Computed values

full-Heusler AuBa2Sb by r²SCAN+rVV10 => bulk elastic modulus 37 GPa
Ga2AuCuSe4 [I-4, no. 82] by DFT (r2SCAN) => ab-plane hole mass 0.77 m_0, hole effective mass along the c axis 0.46 m_0